First-principles data

compound & theory & remark & mixing energy relative to Al and Co in the Fm$\bar{3}$m structure [meV atom⁻¹] \\
\hline
B2 AlCo & PBEsol & doubtful: the cell and its end members may not have kept one structure & -639.3 \\